CaZnSi (space group P63/mmc), neutral Ca vacancy, 54-atom cell
functional: r2SCAN+D3(BJ)
remark: doubtful
DOS near EF (about ±0.4 eV): 0.192 states/eV per atom